## PtPdAlZn (Fmmm)
GGA-PBE results
remark: doubtful: it includes the strain energy of another functional's geometry
energy of mixing from PtPdZn2 and PtPdAl2 in the Pmmm structure: -8.479 meV/atom